{"formula": "TaNiZn", "sg": "P-62m", "xc": "r2SCAN", "interband ε2 (0.5 eV)": 35, "interband ε2 (0.75 eV)": 39, "interband ε2 (1 eV)": 33, "interband ε2 (1.25 eV)": 28, "interband ε2 (1.5 eV)": 26, "interband ε2 (2 eV)": 26}
{"formula": "Sc5MgZn4", "sg": "P4/mmm", "xc": "r2SCAN", "interband ε2 (0.5 eV)": 32, "interband ε2 (0.75 eV)": 19, "interband ε2 (1 eV)": 21, "interband ε2 (1.25 eV)": 22, "interband ε2 (1.5 eV)": 23, "interband ε2 (2 eV)": 16}
{"formula": "Mg5GaSn6", "sg": "Cmmm", "xc": "r2SCAN", "interband ε2 (3 eV)": 13, "interband ε2 (5 eV)": 2.2}
{"formula": "LaPdCuSn2", "sg": "P21/m", "xc": "r2SCAN", "interband ε2 (0.5 eV)": 48, "interband ε2 (0.75 eV)": 24, "interband ε2 (1 eV)": 18, "interband ε2 (1.25 eV)": 16, "interband ε2 (1.5 eV)": 14, "interband ε2 (2 eV)": 14}
{"formula": "SrMgZnAl2", "sg": "Imm2", "xc": "r2SCAN", "interband ε2 (3 eV)": 17, "interband ε2 (5 eV)": 3.4}
{"formula": "Ti2CBi", "sg": "P63/mmc", "xc": "r2SCAN", "interband ε2 (0.5 eV)": 46, "interband ε2 (0.75 eV)": 39, "interband ε2 (1 eV)": 32, "interband ε2 (1.25 eV)": 25, "interband ε2 (1.5 eV)": 21, "interband ε2 (2 eV)": 18}
{"formula": "La2MgPd4As3", "sg": "P-4m2", "xc": "r2SCAN", "interband ε2 (0.5 eV)": 52, "interband ε2 (0.75 eV)": 38, "interband ε2 (1 eV)": 23, "interband ε2 (1.25 eV)": 15, "interband ε2 (1.5 eV)": 15, "interband ε2 (2 eV)": 14}
{"formula": "YCu9Ga2", "sg": "I4_1/amd", "xc": "r2SCAN", "interband ε2 (3 eV)": 9.7, "interband ε2 (5 eV)": 6.8}
{"formula": "Hf2ZrBi", "sg": "P21/m", "xc": "r2SCAN", "interband ε2 (0.5 eV)": 41, "interband ε2 (0.75 eV)": 36, "interband ε2 (1 eV)": 28, "interband ε2 (1.25 eV)": 25, "interband ε2 (1.5 eV)": 23, "interband ε2 (2 eV)": 17}
{"formula": "ScMnRhPt", "sg": "F-43m", "xc": "r2SCAN", "interband ε2 (0.5 eV)": 86, "interband ε2 (0.75 eV)": 61, "interband ε2 (1 eV)": 36, "interband ε2 (1.25 eV)": 23, "interband ε2 (1.5 eV)": 21, "interband ε2 (2 eV)": 12}
{"formula": "Ba2Pt4Ga3Sb", "sg": "P-4m2", "xc": "r2SCAN", "interband ε2 (3 eV)": 7.5, "interband ε2 (5 eV)": 6.5}
{"formula": "Y2Cu2Sn3", "sg": "Cmcm", "xc": "r2SCAN", "interband ε2 (3 eV)": 18, "interband ε2 (5 eV)": 7.6}
{"formula": "Sr3Zn2Al7", "sg": "R-3m", "xc": "r2SCAN", "interband ε2 (0.5 eV)": 45, "interband ε2 (0.75 eV)": 53, "interband ε2 (1 eV)": 47, "interband ε2 (1.25 eV)": 42, "interband ε2 (1.5 eV)": 36, "interband ε2 (2 eV)": 25}
{"formula": "ZrTa2Nb3", "sg": "P4/mmm", "xc": "r2SCAN", "interband ε2 (0.5 eV)": 113, "interband ε2 (0.75 eV)": 59, "interband ε2 (1 eV)": 27, "interband ε2 (1.25 eV)": 18, "interband ε2 (1.5 eV)": 16, "interband ε2 (2 eV)": 13}
{"formula": "AgIrBr6", "sg": "C2/m", "xc": "r2SCAN+rVV10", "interband ε2 (0.5 eV)": 35, "interband ε2 (0.75 eV)": 5.9, "interband ε2 (1 eV)": 4.7, "interband ε2 (1.25 eV)": 4.1, "interband ε2 (1.5 eV)": 2.7, "interband ε2 (2 eV)": 1.2}
{"formula": "BaPd2Au10", "sg": "Fmmm", "xc": "r2SCAN", "interband ε2 (3 eV)": 11, "interband ε2 (5 eV)": 5.5}
{"formula": "Na2Au2Zn", "sg": "Immm", "xc": "r2SCAN", "interband ε2 (0.5 eV)": 34, "interband ε2 (0.75 eV)": 21, "interband ε2 (1 eV)": 12, "interband ε2 (1.25 eV)": 13, "interband ε2 (1.5 eV)": 18, "interband ε2 (2 eV)": 5.9}
{"formula": "4H-BaRhO3", "xc": "r2SCAN", "interband ε2 (3 eV)": 2.7, "interband ε2 (5 eV)": 5.5}
{"formula": "CaF2-type NiSi2", "xc": "r2SCAN", "interband ε2 (0.5 eV)": 41, "interband ε2 (0.75 eV)": 28, "interband ε2 (1 eV)": 14, "interband ε2 (1.25 eV)": 10, "interband ε2 (1.5 eV)": 8.4, "interband ε2 (2 eV)": 12}
{"formula": "GaSnSe2", "sg": "I4/mcm", "xc": "r2SCAN+rVV10", "interband ε2 (0.5 eV)": 19, "interband ε2 (0.75 eV)": 7.2, "interband ε2 (1 eV)": 5.6, "interband ε2 (1.25 eV)": 5.3, "interband ε2 (1.5 eV)": 3.9, "interband ε2 (2 eV)": 2.6}
{"formula": "La3MgZn4", "sg": "R-3m", "xc": "r2SCAN", "interband ε2 (0.5 eV)": 81, "interband ε2 (0.75 eV)": 47, "interband ε2 (1 eV)": 39, "interband ε2 (1.25 eV)": 27, "interband ε2 (1.5 eV)": 31, "interband ε2 (2 eV)": 25}
{"formula": "Zr2Ni2Si", "sg": "C2/c", "xc": "r2SCAN", "interband ε2 (3 eV)": 13, "interband ε2 (5 eV)": 9.4}
{"formula": "Hf2CrPd", "sg": "P4/mmm", "xc": "r2SCAN", "interband ε2 (0.5 eV)": 51, "interband ε2 (0.75 eV)": 36, "interband ε2 (1 eV)": 30, "interband ε2 (1.25 eV)": 26, "interband ε2 (1.5 eV)": 24, "interband ε2 (2 eV)": 20}
{"formula": "Sc8C3N", "sg": "R-3m", "xc": "r2SCAN", "interband ε2 (0.5 eV)": 31, "interband ε2 (0.75 eV)": 14, "interband ε2 (1 eV)": 12, "interband ε2 (1.25 eV)": 15, "interband ε2 (1.5 eV)": 18, "interband ε2 (2 eV)": 9.7}